First-principles data

- monoclinic B2N3Sc (space group C2/m, no. 12), constrained to the AlB2N3 lattice: DFT-HSE06 (remark: doubtful: the cells may differ in a second way, such as a distortion that only some of them made, so their differences needn't come from the stated change) computed smallest direct gap 2.814 eV